Computed values

When ZnSnN2 (P31m) is calculated with r2SCAN+rVV10, the net spin moment is 0.00 Bohr magnetons per atom.

We ran r2SCAN on ZrAgSb2 (Pmmn) and found that its net spin moment is 0.00 Bohr magnetons per atom.

We ran r2SCAN on RbZr10O4N8 (P2/m) and found that its net spin moment is 0.00 Bohr magnetons per atom.

We ran r2SCAN on Co₈Ir₁₅Zn₉ (P6̄m2) (remark: the magnetic order is undecided) and found that its net spin moment is 0.64 Bohr magnetons per atom.

We ran r2SCANh on NaCuU2V2O12 (P21) and found that its net spin moment is 0.00 Bohr magnetons per atom.

We ran r2SCAN+rVV10 on YZnAsO (R-3m) and found that its net spin moment is 0.00 Bohr magnetons per atom.

We ran r2SCAN on FN₃Pa₂ (P4₂/mcm) and found that its net spin moment is 0.00 Bohr magnetons per atom.

We ran r2SCAN+rVV10 on Ba3In2Ge2Br2 (P63/mmc) and found that its net spin moment is 0.00 Bohr magnetons per atom.

We ran PBEsol on Au₂BiPd₄PtTa (Amm2) and found that its net spin moment is 0.00 Bohr magnetons per atom.

When CsHf8Zr4N16 (R-3m) is calculated with r2SCAN, the net spin moment is 0.00 Bohr magnetons per atom.

When Hf₂O₁₂PbSc₄ (P1) is calculated with r2SCAN, the net spin moment is 0.00 Bohr magnetons per atom.

When CaCu₃O₄ (Pm3̄n) is calculated with r2SCAN+U, the net spin moment is 0.00 Bohr magnetons per atom.

When NaSe₂Ta (P6̄m2) is calculated with r2SCAN+rVV10, the net spin moment is 0.00 Bohr magnetons per atom.

When C₂Mo₂NbO₂ (P3̄m1) is calculated with r2SCAN, the net spin moment is 0.00 Bohr magnetons per atom.

When BaFeGe₂Mn₄Sb (P4mm) is calculated with r2SCAN, the net spin moment is 0.00 Bohr magnetons per atom.

When O₄₈SbW₁₂Y₁₁ (Cm) is calculated with r2SCAN+U (remark: the magnetic order is undecided), the net spin moment is 0.17 Bohr magnetons per atom.

When Pb5O8 (C2/m) is calculated with r2SCAN, the net spin moment is 0.00 Bohr magnetons per atom.

We ran r2SCAN+U on AuCu₁₆La₁₅O₄₈ (Cm) and found that its net spin moment is 0.00 Bohr magnetons per atom.

We ran r2SCAN on AlC₄NSi₄ (P3m1) and found that its net spin moment is 0.00 Bohr magnetons per atom.

We ran r2SCAN on NiSiTe (R3̄m) and found that its net spin moment is 0.00 Bohr magnetons per atom.

We ran HSE06+D3 on Li2Al2Te3Se (C2) and found that its net spin moment is 0.00 Bohr magnetons per atom.

We ran r2SCAN on Pt₃Sc₃Zr₂ (P6₃/mcm) (remark: the magnetic order is undecided) and found that its net spin moment is 0.00 Bohr magnetons per atom.

We ran LDA on GaIr₄Ta₃ (C2/m) and found that its net spin moment is 0.00 Bohr magnetons per atom.

We ran r2SCAN on Lu2Al2C3 (R-3m) and found that its net spin moment is 0.00 Bohr magnetons per atom.

We ran r2SCAN on Al₆CoFe₅ (P2/m) (remark: the magnetic order is undecided) and found that its net spin moment is 0.00 Bohr magnetons per atom.

When As₇HgNaO₁₈ (R3m) is calculated with r2SCAN+rVV10, the net spin moment is 0.00 Bohr magnetons per atom.

We ran HSE06 on O₅RuTa (Cc) and found that its net spin moment is 0.00 Bohr magnetons per atom.

We ran r2SCAN on Ga₃MgP₅Sn (P1) and found that its net spin moment is 0.00 Bohr magnetons per atom.

When FH₄Na₄Rh (I4/m) is calculated with r2SCAN, the net spin moment is 0.00 Bohr magnetons per atom.

When BBe₈Cl₃F₁₆ (Imm2) is calculated with r2SCAN, the net spin moment is 0.00 Bohr magnetons per atom.

We ran PBEsol on Ag₂AuSn (Pmmn) and found that its net spin moment is 0.00 Bohr magnetons per atom.

We ran r2SCAN on Pt₃W (P6̄m2) and found that its net spin moment is 0.00 Bohr magnetons per atom.